| crystal | symmetry | method | absorption of a small sphere in water (400 to 700 nm) [μm²/μm³] | absorption of a small sphere in water (700 to 1350 nm) [μm²/μm³] |
|---|---|---|---|---|
| orthorhombic Ba₄CuAg₃ | Pmm2 | DFT (r2SCAN) | 37 | 7.8 |
| monoclinic Pt₂IrTe₆ | C2/m | r2SCAN+rVV10 | 14 | 5.4 |